Simulation summary

formula	space group	case	theory	calculated band-gap energy [eV]
Y6Ru5Ag	-	(001)-oriented slab, ~7 Å thick ({110} of the parent cubic lattice)	r2SCAN	0.0
Ca3Mg3In2Ga	-	(10-10)-oriented slab, thickness ≈ 14 Å, indices referred to the ordered cell, Li substituted for the outermost Ca	HSE06	0.0
Bi2SSe2(001) slab	Pnma	11.2 Å thick	HSE06	1.8
NbMoSi	P-62m	(10-10) surface, 17.9 Å film	HSE06	0.0
Hf2Nb2CN2(100) slab	Imm2	6.6 Å thick	HSE06	0.0
TaMoO4(100) slab	Cmmm	6.9 Å thick	PBEsol	0.0
Ti2TaNbN4(100) slab	I4/mmm	4.3 Å thick	HSE06	0.0
TiNbMo4(010) slab	Cmmm	14.3 Å thick	LDA	0.0
Sc3Zn2Ga(110) slab	P4/mmm	9.3 Å thick	LDA	0.0
Y5SiSe5	C2/m	(010) surface, 8.5 Å film	HSE06	0.0
Ta2W9Mo	-	(10-10)-oriented slab, t_film ≈ 8 Å, surface ∥ parent {211}_cubic, outermost W → Co	HSE06	0.0
SnGeSi	Imma	(010) surface, 6.3 Å film, hydrogen-capped	GAM	0.5
TiMoGe	Pnma	-	r2SCAN	0.0
MgLaNi2As2	P-3m1	(11-20) surface, 8.2 Å film	HSE06	0.0
TiMoSi	P-62m	-	HSE12s	0.0
CsNa2Bi(10-10) slab	P-3m1	9.7 Å thick	PBEsol	0.0